DFT results

We ran LDA on a neutral vacancy on the Te sublattice (VTe) in Li₃TlTe₃ (No. 221) (28 atoms/cell) (remark: doubtful) and found that its D(E) averaged from about 0.4 eV below to about 0.4 eV above EF is 0.214 states/eV per atom.
When L11 NiCu (No. 166) is calculated with WC (remark: doubtful), the D(E) averaged from about 0.4 eV below to about 0.4 eV above EF is 0.917 states/eV per atom.
We ran PBE on substitutional Cd on the Ga site (CdGa) in PtGa (No. 198) (substituted fraction x = 1/16) (remark: doubtful) and found that its D(E) averaged from about 0.4 eV below to about 0.4 eV above EF is 0.280 states/eV per atom.
We ran PBEsol on beta′-AuZn and found that its D(E) averaged from about 0.4 eV below to about 0.4 eV above EF is 0.230 states/eV per atom.
When substitutional vanadium on the Ti site in TiTaCN (No. 160) (substituted fraction x = 1/13) is calculated with r2SCAN+D3(BJ), the D(E) averaged from about 0.4 eV below to about 0.4 eV above EF is 0.317 states/eV per atom.
When Zr5CN4 (R-3m) is calculated with LDA, the D(E) averaged from about 0.4 eV below to about 0.4 eV above EF is 0.299 states/eV per atom.
We ran r2SCAN on a substitutional Mo atom (MoFe) in bcc Fe (No. 229) (substituted fraction x = 1/32) (remark: doubtful) and found that its D(E) averaged from about 0.4 eV below to about 0.4 eV above EF is 0.731 states/eV per atom, its electron spin polarization in an energy window around EF is -46.51 %, its total spin moment per cell is 77.97 Bohr magnetons and its maximum site-projected spin moment is 2.696 Bohr magnetons.
We ran PBEsol on MnFeCoNi₅ (No. 123) and found that its D(E) averaged from about 0.4 eV below to about 0.4 eV above EF is 0.921 states/eV per atom, its electron spin polarization in an energy window around EF is -15.23 % and its maximum site-projected spin moment is 3.051 Bohr magnetons.
When N substituting for O (next to 1 Cr and 2 Nb) in CrNbO4 (I-4m2) (25% N) is calculated with LDA, the D(E) averaged from about 0.4 eV below to about 0.4 eV above EF is 0.456 states/eV per atom, the electron spin polarization in an energy window around EF is 93.96 %, the total spin moment per cell is 1.987 Bohr magnetons and the maximum site-projected spin moment is 1.531 Bohr magnetons.
We ran r2SCAN on Si4Ge3C (P-43m) and found that its D(E) averaged from about 0.4 eV below to about 0.4 eV above EF is 0.057 states/eV per atom.
When substitutional O on the N site (ON) (next to 4 Hf and 2 Ti) in HfTi₂N₃ (No. 139) (substituted fraction x = 1/15) is calculated with PBEsol, the D(E) averaged from about 0.4 eV below to about 0.4 eV above EF is 0.384 states/eV per atom.
We ran PBE on ScNi₂Si₂ (No. 139) and found that its D(E) averaged from about 0.4 eV below to about 0.4 eV above EF is 0.640 states/eV per atom.
We ran optB88-vdW on a neutral vacancy on the Se sublattice (VSe) (next to 3 Hf) in HfWS₂Se₂ (No. 156) (24 atoms/cell) and found that its D(E) averaged from about 0.4 eV below to about 0.4 eV above EF is 0.240 states/eV per atom.
When a neutral vacancy on the Ge sublattice (VGe) (site 6 of 9) in ordered Ge₀.₉Sn₀.₁ (No. 160) (30 atoms/cell) is calculated with GFN1-xTB (tight binding), the D(E) averaged from about 0.4 eV below to about 0.4 eV above EF is 0.301 states/eV per atom.
We ran vdW-DF-C09 on a neutral vacancy on the Ba sublattice (VBa) (site 2 of 2) in Ba₃HfNb₂O₉ (No. 123) (30 atoms/cell) (remark: doubtful: the average over energy may be far from the value at the Fermi level itself, and can even change the other way) and found that its D(E) averaged from about 0.4 eV below to about 0.4 eV above EF is 0.168 states/eV per atom.
We ran PBEsol on ZnFe₇ (No. 123) (pair in the middle configuration) and found that its D(E) averaged from about 0.4 eV below to about 0.4 eV above EF is 0.929 states/eV per atom, its electron spin polarization in an energy window around EF is 3.83 %, its total spin moment per cell is 31.24 Bohr magnetons, its maximum site-projected spin moment is 2.291 Bohr magnetons and its pair interaction energy (negative = attractive) is -0.166 eV.